DFT results

HSE run on AlAg₃ in P6̄m2, (112̄0)-oriented surface, 5.8 Å slab finished: workfunction = 3.95 eV